DFT results

With SevenNet-l3i5+D3(BJ) (machine-learned potential), we obtain for trigonal ThMgI6 (P-31m, #162) a C44 of 2.46 GPa and a ν_H of 0.277.